Simulation summary

1. monoclinic C₃H₆N₂O₄ (P2₁/c): r2SCAN+rVV10 carbon 2p occupation number per atom 2.6, occupied C 2p band centre relative to the VBM -3.90 eV, hydrogen 1s occupation number per atom 0.7, occupied H 1s band centre relative to the VBM -4.52 eV, oxygen 2p occupation number per atom 4.4, occupied O 2p band centre relative to the VBM -2.77 eV
2. tetragonal CuNbGe₂ (P4/nmm): r²SCAN germanium 4p occupation number per atom 2.8, occupied Ge 4p band center relative to the Fermi level -4.15 eV
3. rhombohedral CoTa (R3̄m): r²SCAN tantalum 5d occupation number per atom 4.1, occupied Ta 5d band center relative to the Fermi level -2.52 eV, cobalt 3d occupation number per atom 7.8, occupied Co 3d band center relative to the Fermi level -2.38 eV
4. tetragonal W₅As₄ (I4/m): r²SCAN tungsten 5d occupation number per atom 5.1, occupied W 5d band center relative to the Fermi level -3.46 eV, arsenic 4s occupation number per atom 1.6, occupied As 4s band center relative to the Fermi level -12.37 eV, arsenic 4p occupation number per atom 3.4, occupied As 4p band center relative to the Fermi level -4.87 eV
5. orthorhombic AuPd₂La₂ (Cmmm): r²SCAN gold 5d occupation number per atom 9.6, occupied Au 5d band center relative to the Fermi level -4.64 eV
6. Ca2C2I (P-1): r²SCAN carbon 2p occupation number per atom 3.5, iodine 5p occupation number per atom 5.7, occupied I 5p band center relative to the Fermi level -5.19 eV
7. Nb3MoTe8 (Pm): r2SCAN+rVV10 niobium 4d occupation number per atom 4.3, occupied Nb 4d band center relative to the Fermi level -2.31 eV, molybdenum 4d occupation number per atom 5.4, occupied Mo 4d band center relative to the Fermi level -2.30 eV, tellurium 5s occupation number per atom 1.8, occupied Te 5s band center relative to the Fermi level -11.20 eV
8. tetragonal Cs₄GeSe₄ (P4₂/nmc): r2SCAN+rVV10 cesium 5p occupation number per atom 6.0, occupied Cs 5p band centre relative to the VBM -8.11 eV, germanium 4s occupation number per atom 1.3, occupied Ge 4s band centre relative to the VBM -8.97 eV, germanium 4p occupation number per atom 2.3, selenium 4p occupation number per atom 5.0
9. tetragonal Mn₂PuGdAs₂O₂ (P4mm): r²SCAN plutonium 5f occupation number per atom 5.2, occupied Pu 5f band center relative to the Fermi level -0.98 eV, manganese 3d occupation number per atom 5.6, occupied Mn 3d band center relative to the Fermi level -3.48 eV, arsenic 4s occupation number per atom 1.6, occupied As 4s band center relative to the Fermi level -11.50 eV
10. TlInS2 (C2/c): r2SCAN+rVV10 sulfur 3p occupation number per atom 4.7, occupied S 3p band centre relative to the VBM -2.27 eV
11. CaZn3In (Cmme): r²SCAN zinc 3d occupation number per atom 10, occupied Zn 3d band center relative to the Fermi level -7.46 eV, indium 5s occupation number per atom 1.5, occupied In 5s band center relative to the Fermi level -5.66 eV, indium 5p occupation number per atom 3.2, occupied In 5p band center relative to the Fermi level -2.84 eV
12. monoclinic NiY₂B₄O₁₀ (P2₁/c): r2SCAN+U oxygen 2p occupation number per atom 4.9, occupied O 2p band centre relative to the VBM -3.48 eV